Task: estimate the DFT-r2SCAN result for F6Li3Lu (space group Cmc2_1).
Answer: net magnetic moment μ 0.0 μB/atom

Task: estimate the DFT-r2SCAN result for ZnFeGaSe4 (space group I-4).
Answer: net magnetic moment μ 0.0 μB/atom

Task: estimate the DFT-PBE result for Pt5Sn (space group P-3m1).
Answer: net magnetic moment μ 0.0 μB/atom

Task: estimate the r²SCAN+rVV10 result for Cl2OV2 (space group P-6m2).
Answer: net magnetic moment μ 0.0 μB/atom

Task: estimate the rev-vdW-DF2 result for KBe4AsSe3 (space group Amm2).
Answer: net magnetic moment μ 0.0 μB/atom

Q: What does DFT-r2SCAN give for orthorhombic NaClO4 (space group Cmcm)?
A: The net magnetic moment μ is 0.0 μB/atom.

Task: estimate the DFT-r2SCAN result for AsGeU (space group P4/nmm).
Answer: net magnetic moment μ 0.0 μB/atom

Q: What does r²SCANh give for Cs2AgF6 (space group I4/mmm)?
A: The net magnetic moment μ is 0.0 μB/atom.

Task: estimate the DFT-r2SCAN result for K3CuF6 (space group Fm-3m).
Answer: net magnetic moment μ 0.0 μB/atom

Q: What does DFT-PBE give for CuGd2RbS4 (space group Cmcm)?
A: The net magnetic moment μ is 0.0 μB/atom.

Q: What does DFT-r2SCAN give for Na2Cd2O3 (space group C2)?
A: The net magnetic moment μ is 0.0 μB/atom.

Q: What does r²SCAN+rVV10 give for CoSbTe (space group P2_1/c)?
A: The net magnetic moment μ is 0.0 μB/atom.